DFT results

crystal & symmetry & case & theory & remark & ω$_{max}$(Γ) [cm^-1] \\
\hline
Hg1 Mg2 Se1 Te2 & I$\bar{4}$m2, tetragonal & +3.6% isotropic strain within the (001) plane & DFT (PBE) & without LO-TO splitting & 252 \\
In3 P1 Sb2 & Imm2, orthorhombic & - & DFT (PBEsol) & without LO-TO splitting & 300 \\
Ti1 W1 & Cmmm, orthorhombic & -2% isotropic strain within the (001) plane & revPBE & without LO-TO splitting & 238 \\
Heusler Ni$_{2}$FeSi & Fm$\bar{3}$m, cubic & - & DFT (r2SCAN) & without LO-TO splitting & 294 \\